DFT results

α-cristobalite SiO₂(101) slab with single (Q3) silanols at a coverage of 4.9 nm⁻², C atom (in CH4Cl2HfN; bonded to 3 H and N) of the adsorbed product of the step O-HfCl3* + MeNH2 → O-HfCl2(NHMe)* + HCl (earlier: HfCl4 binds at O-H and loses Cl as HCl), θ = 0.61 nm⁻² | HSE06 ΔSCF on r2SCAN+rVV10 geometries (remark: not checked against measurements; the product may have lower forms) | core-level C 1s binding-energy shift (relative to C bonded to 3 H and N in gaseous MeNH2): -0.50 eV